We ran DFT (r2SCAN) on a regular Si-Si bond with added F near the interface of SiO2 on Si(001) (0.2 Å into the amorphous SiO2 from interface 2) (remark: one site in one model; shallow levels aren't counted; the passivant doesn't stay bonded at the defect) and found that its equilibrium charge state at E_F = E_VBM of Si is 1 e and its equilibrium charge state at E_F = E_C in Si is -1 e.